Calculated properties

- α-cristobalite SiO2(101) surface with 4.9 single silanol groups per nm², C atom (in C9H17HfN2; bonded to H, 2 C and Hf; one of 5 alike) of the adsorbed product of the step O-H* + HfCp(NMe2)3 → O-Hf(C5H5)(NMe2)2* + HNMe2, adsorbed at a surface density of 0.61 × 10¹⁴ per cm²: r2SCAN ΔSCF on r2SCAN+rVV10 geometries (remark: its lab check passed, but had no case like this; the product may have lower forms) EB(C 1s) (adsorbate-free surface E_vac = 0, calibrated to one experimental line) 290.25 eV